Computed values

amorphous In-Ga oxide (In:Ga = 1:5), Ga atom (neighbours O at 1.81, 1.82, 1.89 and 1.93 Å; nearest metal Ga at 2.79 Å; 2.06 Å from the defect) at an O vacancy (charge +2; the missing O was bonded to 3 Ga; nearest metals Ga at 1.7 Å, Ga at 2.1 Å, Ga at 2.2 Å, Ga at 2.5 Å and Ga at 3.3 Å); DFT-r2SCAN (remark: such values missed their lab check; a learned potential made the glass); ⁷¹Ga NMR quadrupolar coupling parameter C_Q: 24.6 MHz; EFG asymmetry parameter η: 0.83
bare Ni(111), ordered monolayer of the thiol C11H24S (R-SH → RS* + ½ H2, R = undecyl); rev-vdW-DF2 (remark: not checked against measurements; a small difference, which magnifies errors); differential reaction energy per molecule from 3.85 to 4.81 molecules/nm² (negative = favorable): -2.5 eV; differential reaction energy per molecule from 4.81 to 5.50 molecules/nm² (negative = favorable): -2.5 eV
hydroxylated m-ZrO2(001) at a bridging OH coverage of 7.5 nm⁻², C atom (in C6H18HfN3; bonded to 3 H and N; one of 6 alike) of the adsorbed product of the step O-H* + Hf(NMe2)4 → O-Hf(NMe2)3* + HNMe2, coverage 0.93 per nm²; PBEsol ΔSCF on r²SCAN+rVV10 geometries (remark: not checked against measurements; the product may have lower forms); core-level C 1s binding-energy shift relative to C bonded to 3 H and N in gaseous Hf(NMe2)4, a mean over 8 such atoms: -0.60 eV
the reaction chd* → cyclo[CH2CHCHCHCHCH]* + H* on Ru(0001) precovered with 1.3 PhEt per nm², 1.59 nm² cell, PhEt: ethylbenzene, chd: 1,3-cyclohexadiene; harmonic transition-state theory on optB88-vdW//rev-vdW-DF2 (remark: the same calculation in rev-vdW-DF2 missed its lab check on clean surfaces' barriers; any barrier to entering the layer is left out; may be too fast, as any rise to the separated fragments isn't counted); log10 of the unblocked reaction probability per gas-surface encounter at 300 °C (no blocking by the layer): 0.0
the gas-phase dissociation CoH(iPr-amd)⁺ → Co(iPr-amd)⁺ + H, iPr-amd: N,N'-diisopropylacetamidinato; ωB97M-V//ωB97X-D3(BJ) (remark: not checked against measurements; a ground state's spin is unsure); energy of dissociation at 0 K: 1.63 eV
bare Nb(110), reaction AlMe3 → AlMe2* + Me* (dissociative adsorption), 1.23 nm² cell; rev-vdW-DF2//r²SCAN+rVV10 (remark: r2SCAN+rVV10 missed its lab check on barriers); activation barrier from the adsorbed state: 0.07 eV; apparent activation energy (TS relative to the separated reactants): -1.84 eV; reverse activation energy: 0.50 eV
formation of CH3COOH and SiF2(OH)(OCH2SiH3) from CH3C(O)OOH and SiF2(OH)(CH2SiH3) in aqueous solution, undissociated molecules at 1 mol/L in pure water, no explicit solvent; ωB97M-V/C-PCM//B3LYP-D4 (remark: checked against only a few measurements); reaction free energy at 25 °C: -299.8 kJ/mol
hydroxylated monoclinic HfO2(-111), with 2.3 terminal OH and 2.3 bridging OH per nm², band of the bend of CH bonded to two C and Hf (mixed with the C-C stretch of CH bonded to two C and Hf; the 3rd highest in wavenumber of 6 such; 4 modes per cell) at the reacting site after the step O-H* + HfCp2Cl2 → O-Hf(C5H5)2Cl* + HCl, 1.3 nm² cell; r²SCAN+rVV10 (remark: not checked against measurements; the product may have lower forms); out-of-plane IR intensity per cell: 2.0 km/mol
an extra Ir atom in hydrogenated amorphous silicon nitride (SiN:H) with 20% H, charge 0, mean over cells; DFT-r2SCAN (remark: the glass is a bond-switching model); Bader charge of Ir at the migration saddle point: -0.27 e
ordinary Si-Si bond with 2 additional hydrogen atoms close to the interface between SiO2 and Si0.75Ge0.25(001) coherently strained to Si, 1.6 Å into the Si0.75Ge0.25 from interface 1; DFT-HSE06 (remark: one site in one model; its depth differs with its charge); total spin moment in charge state 0: 0.00 μ_B
SiH3Cl adsorbed on Co/Si-terminated CoSi(100) precovered with 2.6 acac per nm², 1.56 nm² cell, acac: acetylacetonate; rev-vdW-DF2 (remark: this method missed its lab check on clean surfaces); surface binding energy of the adsorbate, E_b (negative if bound): -0.49 eV
gaseous In(OEt)3, name: triethoxoindium; binary-encounter-Bethe (BEB) theory on Hartree-Fock orbitals with an ωB97M-V threshold (remark: not checked against measurements); total cross section for ionization by electron impact at 10 eV: 0.148 Å²; total cross section for ionization by electron impact at 12 eV: 1.01 Å²; total cross section for ionization by electron impact at 15 eV: 2.84 Å²
OsAl (Pm-3m), Sc diffusion by exchange with a vacancy, on Al's site, paired with a vacancy of Al, rich limits set by the pure elements or spontaneous vacancies, ignoring other compounds; DFT-r2SCAN (remark: this method missed its lab check; an upper bound; diffusion in real samples may be far faster); activation energy of diffusion with equilibrium vacancies, Os-rich: 6.19 eV; activation energy of diffusion with equilibrium vacancies, Al-rich: 7.08 eV
gas-phase dissociative ionization e⁻ + Zr(OMe)4(OMe2) → Zr(OMe)3(OMe2) + OCH3⁺ (rearranged) + 2 e⁻; r²SCAN-D4//ωB97X-D3(BJ) (remark: not checked against measurements); thermochemical threshold E_th(0 K): 12.05 eV
wurtzite GaN (P6_3mc), Be_Ga–V_Ga pair, net spin 2 μB at charge 0 and 3 μB at charge -1; HISS (remark: the same atoms are lower as another defect; may be a broken-symmetry spin state; the spin is unsure; such values missed their lab check); FWHM at 0 K of the luminescence from hole capture by a centre of charge -1: 0.43 eV
B solute at a symmetric Σ11 (332)/[1-10] tilt boundary in BCC W, interstitial, 1.06 solute atoms per nm²; PBEsol + Landauer transport (remark: the same calculation in r2SCAN missed its lab check on pure metals' clean boundaries; the functionals differ widely on the added resistance; may not be converged); excess specific resistance relative to the clean boundary: -0.040 fΩ m²; AR: 1.50 fΩ m²; 1 − T̄ (T̄ = mean electron transmission probability): 58.0 %; G/A (Landauer): 0.3880 ×10¹⁵ S/m²